DFT results

Q: What does r²SCAN give for Cu2SiTeS2 (space group Cmc21)?
A: The density is 4.78 g/cm³, the energy above competing phases is 46 meV/atom and the cohesive energy is 3.81 eV/atom.

Q: What does r²SCAN give for Mg56N48Si7Ti (space group F222, orthorhombic)?
A: The volume is 11.4 Å³ per atom.

Q: What does an optimally tuned hybrid (PBE-based) give for As4CdGe2Mg (space group I-4, tetragonal)?
A: The tuned share of exact exchange at short range is 24.5 % and the spread of the Wannier function that it's tuned on is 3.77 Å².

Task: estimate the HSE06 result for Mg2Al2Se5 (space group P-3m1) (carriers: holes).
Answer: hole mass in HSE06, in the lightest direction 0.60 mₑ, assured density-of-states mass of the holes in HSE06 1.18 mₑ, complexity factor of the holes in HSE06 1.5, assured complexity factor of the holes in HSE06 1.5 and least vertical distance from the holes' band to the next, near its edge, in HSE06 0.21 eV

Q: What does r2SCAN+U with independent particles and HSE06's gap, at 589 nm give for B2CrO6Y (space group R-3, rhombohedral) (gap: HSE06, wavelength: 589, thickness: 500)?
A: The refractive index at 589 nm, if that lies below the direct gap is 1.86 and the birefringence at 589 nm, if that lies below the direct gap is 0.081.

Task: estimate the GGA-PBEsol result for the zirconium nitride Zr4N3 (space group C2/m, monoclinic).
Answer: density 7.13 g/cm³, energy above competing phases -3 meV/atom and states at Fermi level 0.36 per eV per atom

Q: What does r2SCAN, against HSE06's band edges give for a Si-on-Cu substitution in copper mercury indium sulfide Cu2HgIn2S5 (space group Cm, monoclinic)?
A: The defect's deepest level, from the nearer band edge is 0.15 eV.

Q: What does r2SCAN+rVV10 give for As7Bi8ReS24 (space group P1, triclinic)?
A: The largest atomic moment is 1.04 μB, the magnetisation is 0.00 T and the lead of parallel spins over the best other order is -3 meV per magnetic atom.

Q: What does the study of a defect in HSE06 (with r2SCAN+rVV10's lattice and size correction) give for a Nb-on-Bi substitution in tetradymite (Bi14S8Te13) (space group R-3, rhombohedral)?
A: The defect's deepest level by HSE06, from the nearer band edge is 0.23 eV.

Q: What does the study of a defect (r2SCAN+rVV10, against HSE06's band edges) give for In on C's site in C6O2F4 (space group P21/c)?
A: The defect's formation energy in mid-gap, under the growth that favours it is 3.55 eV.

Q: What does r2SCAN+rVV10 give for AsGa3S3 (space group Cm, monoclinic)?
A: The bulk modulus is 48 GPa.

Q: What does r²SCAN give for KCaBr3 (space group Cmcm)?
A: The density is 3.28 g/cm³, the energy above competing phases is -12 meV/atom and the cohesive energy is 3.59 eV/atom.

Q: What does r²SCAN give for a (010)-oriented surface of magnesium cadmium telluride Mg2CdTe3 (space group Cc, monoclinic) (remark: on (010), next to Cd and Te)?
A: The barrier to splitting adsorbed H2 in r2SCAN is 1.49 eV, the barrier to splitting gaseous H2 in r2SCAN is 1.399 eV, the energy of H2's fragments side by side in r2SCAN is 1.29 eV and the transition-state energy for splitting H2 in r2SCAN is 1.40 eV.

Task: estimate the r2SCANh result for the lutetium gallium tantalum oxide Lu7GaTa8O32 (space group C2, monoclinic).
Answer: magnetic moment 0.00 μB per atom

Task: estimate the optB88-vdW result for the (0001) surface of Bi2InSe4 (space group R-3m).
Answer: work function 5.26 eV

Task: estimate the r²SCAN result for an isolated In solute atom in scandium zirconium nitride ScZr5N4 (space group C2/m, monoclinic).
Answer: heat of solution of In 1.89 eV, heat of solution of In at saturation 2.81 eV and change of volume by one atom of In -0.6 Å³

Q: What does r²SCAN give for Cu12O16P3Pt (space group Cm, monoclinic) (remark: the magnetic order is undecided)?
A: The largest atomic moment is 0.28 μB, the magnetisation is 0.03 T and the size of the spin polarisation at Fermi level is 97 %.

Task: estimate the band alignment in G0W0 (on r2SCAN's bands) result for the (111) surface of SrTa2O6 (space group Pm-3).
Answer: ionisation energy by G0W0 7.16 eV and electron affinity by G0W0 at the most stable face 3.21 eV

Q: What does r2SCAN+rVV10 give for the niobium gallium silicide NbGaSi (space group Cmcm, orthorhombic)?
A: The formation energy is -0.50 eV per atom.

Q: What does r2SCAN+rVV10 give for a (210)-oriented surface of A15 Nb3Te?
A: The surface energy is 2.19 J/m².

Task: estimate the r²SCAN result for a (10-10)-oriented surface of intermetallic TbFe2Al (space group P-3m1, trigonal).
Answer: work function 3.33 eV

Task: estimate the RPA, on RPBE's structures result for a (0001)-oriented surface of intermetallic WRu3 (space group P63/mmc, hexagonal) (sites: 2).
Answer: adsorption energy of CO in the RPA -1.54 eV

Task: estimate the G₀W₀@r2SCAN result for chalcopyrite zinc silicon phosphide (space group I-42d, tetragonal) (start: r²SCAN).
Answer: least direct gap by G0W0 from r2SCAN 2.15 eV and excess of the least direct gap over the band gap by G0W0 from r2SCAN 0.00 eV
In experiments on it, the smallest direct gap is 2.96 eV (298 K).

Task: estimate the r²SCAN result for the palladium aluminum phosphide Pd5AlP (space group P4/mmm, tetragonal).
Answer: formation energy -0.68 eV per atom